We ran r2SCAN-D4//ωB97X-D3(BJ) on Hf–I bond cleavage on electron attachment to gas-phase HfI giving I⁻ and neutral Hf (remark: not checked against measurements; an atom's spin-orbit lowering may be too small) and found that its thermochemical threshold energy at 0 K is 0.49 eV.
We ran ωB97M-V//ωB97X-D3(BJ) on dissociative electron attachment to gas-phase Pt(C2H4)(CO)3 producing Pt(C2H4)(CO)2⁻ and CO (remark: not checked against measurements) and found that its thermochemical threshold energy at 0 K is -0.17 eV.
When the gas-phase dissociative ionization e⁻ + TeMe(NCO) → TeMe + NCO⁺ + 2 e⁻ is calculated with CCSD(T)//ωB97X-D3(BJ) (remark: not checked against measurements), the thermochemical threshold energy at 0 K is 14.26 eV.
When the gas-phase dissociative electron attachment e⁻ + InCl(NMe2)2 → In(NMe2)2 + Cl⁻ is calculated with B2GP-PLYP-D3(BJ)//ωB97X-D3(BJ) (remark: not checked against measurements), the thermochemical threshold energy at 0 K is 0.47 eV.
When the gas-phase dissociative ionization e⁻ + VO(OMe) → VO⁺ + OCH3 + 2 e⁻ is calculated with ωB97M-V//ωB97X-D3(BJ) (remark: not checked against measurements), the thermochemical threshold energy at 0 K is 11.22 eV.
We ran CCSD(T)//ωB97X-D3(BJ) on the gas-phase dissociative ionization e⁻ + MoCl2 → MoCl⁺ + Cl + 2 e⁻ (remark: not checked against measurements) and found that its thermochemical threshold energy at 0 K is 12.06 eV.
When the gas-phase dissociative electron attachment e⁻ + PhPO3H2 → Ph + PO(OH)2⁻ (parent molecule: phenylphosphonic acid) is calculated with ωB97M-V//ωB97X-D3(BJ) (remark: not checked against measurements), the thermochemical threshold energy at 0 K is 1.94 eV.
We ran B2GP-PLYP-D3(BJ)//ωB97X-D3(BJ) on the gas-phase dissociative electron attachment e⁻ + Ir(C5Me5)(C2H4)2 → Ir(C2H4)2 + C5Me5⁻ (remark: not checked against measurements) and found that its thermochemical threshold energy at 0 K is 2.98 eV.
We ran ωB97M-V//ωB97X-D3(BJ) on the gas-phase electron-impact dissociative ionization SO(OH)2 + e⁻ → H⁺ + SO2(OH) + 2e⁻ (parent molecule: sulfurous acid) (remark: not checked against measurements) and found that its thermochemical threshold energy at 0 K is 17.27 eV.
We ran ωB97M-V//ωB97X-D3(BJ) on the gas-phase electron-impact dissociative ionization ReI + e⁻ → Re⁺ + I + 2e⁻ (remark: not checked against measurements; includes a large, rough spin-orbit shift; a ground state's spin is unsure) and found that its thermochemical threshold energy at 0 K is 9.66 eV.
When the gas-phase dissociative ionization e⁻ + ZrCl3(SMe) → ZrCl3⁺ + SMe + 2 e⁻ is calculated with B2GP-PLYP-D3(BJ)//ωB97X-D3(BJ) (remark: not checked against measurements), the thermochemical threshold energy at 0 K is 11.51 eV.
We ran ωB97M-V//ωB97X-D3(BJ) on the gas-phase dissociative ionization e⁻ + ZnCl(dmp) → ZnCl⁺ + dmp + 2 e⁻ (dmp: 3-dimethylaminopropyl) (remark: not checked against measurements) and found that its thermochemical threshold energy at 0 K is 12.47 eV.
When the gas-phase dissociative electron attachment e⁻ + La(SMe)3 → La(SMe)2⁻ (rearranged) + SMe is calculated with r2SCAN-D4//ωB97X-D3(BJ) (remark: not checked against measurements), the thermochemical threshold energy at 0 K is 2.87 eV.
When the gas-phase dissociative ionization e⁻ + AcOH → HOCO + CH3⁺ + 2 e⁻ (parent molecule: acetic acid) is calculated with CCSD(T)//ωB97X-D3(BJ), the thermochemical threshold energy at 0 K is 13.85 eV.
When the gas-phase dissociative ionization e⁻ + InMe2(NMe2) → InMe(NMe2)⁺ + CH3 + 2 e⁻ is calculated with CCSD(T)//ωB97X-D3(BJ) (remark: not checked against measurements), the thermochemical threshold energy at 0 K is 8.87 eV.
We ran CCSD(T)//ωB97X-D3(BJ) on the gas-phase dissociative ionization e⁻ + CH2tBu → CH3C(CH)(CH3)2 + H⁺ + 2 e⁻ (parent molecule: neopentyl radical) (remark: not checked against measurements; a ground state's spin is unsure) and found that its thermochemical threshold energy at 0 K is 18.20 eV.
When e + SeH(NCO) → NCO + SeH+ + 2e (dissociative ionization, gas phase) is calculated with CCSD(T)//ωB97X-D3(BJ) (remark: not checked against measurements), the thermochemical threshold energy at 0 K is 12.23 eV.
We ran PBE0-D3(BJ)//ωB97X-D3(BJ) on dissociative ionization of gas-phase SnF(OH)3 by electron impact to give Sn(OH)3⁺ + F + 2e⁻ (remark: not checked against measurements) and found that its thermochemical threshold energy at 0 K is 12.71 eV.
When dissociative electron capture by As(OH)3 in the gas phase giving As(OH)2 + OH⁻ is calculated with CCSD(T)//ωB97X-D3(BJ) (remark: not checked against measurements), the thermochemical threshold energy at 0 K is 2.19 eV.
When dissociative electron capture by SiH3(NSi2H6) in the gas phase giving SiH3 + NSi2H6⁻ is calculated with r2SCAN-D4//ωB97X-D3(BJ) (remark: not checked against measurements), the thermochemical threshold energy at 0 K is 1.43 eV.
We ran r2SCAN-D4//ωB97X-D3(BJ) on the gas-phase dissociative electron attachment e⁻ + TaF5(PMe3) → TaF4(PMe3)⁻ (as loosely held pieces) + F (remark: not checked against measurements) and found that its thermochemical threshold energy at 0 K is 5.39 eV.
We ran B2GP-PLYP-D3(BJ)//ωB97X-D3(BJ) on the gas-phase dissociative ionization e⁻ + Mo(NtBu)2H → Mo(NtBu)H⁺ + NtBu + 2 e⁻ (remark: not checked against measurements; the double hybrid and the other functionals disagree; spin-contaminated) and found that its thermochemical threshold energy at 0 K is 11.83 eV.
We ran PBE0-D3(BJ)//ωB97X-D3(BJ) on the gas-phase ion-pair formation e⁻ + HfCl2(OMe)2 → HfCl(OMe)2⁺ + Cl⁻ + e⁻ (remark: not checked against measurements) and found that its thermochemical threshold energy at 0 K is 8.27 eV.
We ran B2GP-PLYP-D3(BJ)//ωB97X-D3(BJ) on the gas-phase ion-pair formation e⁻ + SnMe3Br → SnMe2Br⁺ + CH3⁻ + e⁻ (remark: not checked against measurements) and found that its thermochemical threshold energy at 0 K is 9.78 eV.
We ran CCSD(T)//ωB97X-D3(BJ) on ion-pair production in the gas phase (e + Si2H3 → SiH2Si⁺ + H⁻ + e) (parent molecule: disilenyl radical) (remark: not checked against measurements) and found that its thermochemical threshold energy at 0 K is 9.86 eV.
We ran B2GP-PLYP-D3(BJ)//ωB97X-D3(BJ) on the gas-phase dissociative electron attachment e⁻ + AuMe(PH3) → Au(PH3)⁻ + CH3 (remark: not checked against measurements) and found that its thermochemical threshold energy at 0 K is 1.74 eV.
We ran r2SCAN-D4//ωB97X-D3(BJ) on the gas-phase ion-pair formation e⁻ + In(C5Me5)Me → InMe⁺ + C5Me5⁻ + e⁻ (remark: not checked against measurements) and found that its thermochemical threshold energy at 0 K is 7.10 eV.
When the gas-phase dissociative ionization e⁻ + SiCl3(OtBu) → SiCl3⁺ + OtBu + 2 e⁻ is calculated with PBE0-D3(BJ)//ωB97X-D3(BJ) (remark: not checked against measurements), the thermochemical threshold energy at 0 K is 12.77 eV.
We ran ωB97M-V//ωB97X-D3(BJ) on the gas-phase dissociative electron attachment e⁻ + BCl2(StBu) → BCl(StBu)⁻ + Cl (remark: not checked against measurements) and found that its thermochemical threshold energy at 0 K is 3.89 eV.
When the gas-phase ion-pair formation e⁻ + SnH3(vinyl) → SnH2(vinyl)⁺ + H⁻ + e⁻ is calculated with PBE0-D3(BJ)//ωB97X-D3(BJ) (remark: not checked against measurements), the thermochemical threshold energy at 0 K is 9.47 eV.
When the gas-phase dissociative ionization e⁻ + TeCl(SMe) → Te(SMe) + Cl⁺ + 2 e⁻ is calculated with r2SCAN-D4//ωB97X-D3(BJ) (remark: not checked against measurements), the thermochemical threshold energy at 0 K is 15.62 eV.
We ran r2SCAN-D4//ωB97X-D3(BJ) on the gas-phase reaction e + W(CO)(PH3) → PH3⁺ + W(CO) + 2e (remark: not checked against measurements; a ground state's spin is unsure) and found that its thermochemical threshold energy at 0 K is 11.16 eV.